Simulation summary

Within r²SCAN+rVV10, amorphous Sn58Zn23In19 oxide (remark: a learned potential made the glass) is found to have a harmonic specific heat at 100 K of 0.169 J/g·K, a harmonic specific heat at 150 K of 0.248 J/g·K, a harmonic specific heat at 200 K of 0.309 J/g·K, a harmonic specific heat at 250 K of 0.355 J/g·K, a harmonic specific heat at room temperature of 0.388 J/g·K and a harmonic specific heat at 400 K of 0.430 J/g·K.
Within r²SCAN+rVV10, Al₁₅.₆Ge₁₅.₂Si₃.₆Ga₁.₈O₆₃.₈ glass (remark: a learned potential made the glass) is found to have a harmonic specific heat at 500 K of 0.755 J/g·K and a harmonic specific heat at 600 K of 0.792 J/g·K.
Within r²SCAN+rVV10, SiN:H glass (36.4 at.% Si, 37.7 at.% N and 26 at.% H, mass density 2.3 g cm⁻³) (remark: a learned potential made the glass) is found to have a harmonic specific heat at 500 K of 1.12 J/g·K and a harmonic specific heat at 600 K of 1.21 J/g·K.
amorphous C76H24 at 2.646 g/cm³ was studied in r²SCAN+rVV10 (remark: a learned potential made the glass; the glass is under strong stress), where its harmonic specific heat at 500 K equals 1.37 J/g·K and its harmonic specific heat at 600 K equals 1.59 J/g·K.
amorphous Ti71Pb20Nb9 oxide was studied in r²SCAN+rVV10 (remark: a learned potential made the glass), where its harmonic specific heat at 100 K equals 0.195 J/g·K, its harmonic specific heat at 150 K equals 0.293 J/g·K, its harmonic specific heat at 200 K equals 0.370 J/g·K, its harmonic specific heat at 250 K equals 0.428 J/g·K, its harmonic specific heat at room temperature equals 0.471 J/g·K and its harmonic specific heat at 400 K equals 0.526 J/g·K.
Si₂₃.₉Li₉.₈B₅.₅O₆₀.₉ glass was studied in r²SCAN+rVV10 (remark: a learned potential made the glass), where its harmonic specific heat at 500 K equals 1.10 J/g·K and its harmonic specific heat at 600 K equals 1.18 J/g·K.
indium-tellurium-selenium glass (18 at.% In, 70 at.% Te and 12 at.% Se) was studied in r²SCAN+rVV10 (remark: a learned potential made the glass), where its harmonic specific heat at 500 K equals 0.207 J/g·K and its harmonic specific heat at 600 K equals 0.207 J/g·K.
Within r²SCAN+rVV10, Zr₁₅.₆Sc₁₀.₁Ta₆.₆Mg₂.₄O₆₅.₃ glass (remark: a learned potential made the glass) is found to have a harmonic specific heat at 500 K of 0.534 J/g·K and a harmonic specific heat at 600 K of 0.552 J/g·K.